* Sn at the (10-12)[1-210] symmetric tilt grain boundary in hcp Ru, 1.46 solute atoms per nm²: PBEsol (remark: the same calculation in r2SCAN missed its lab check) segregation energy at the most stable site, relative to the most stable site in bulk Ru (negative = bound) -0.55 eV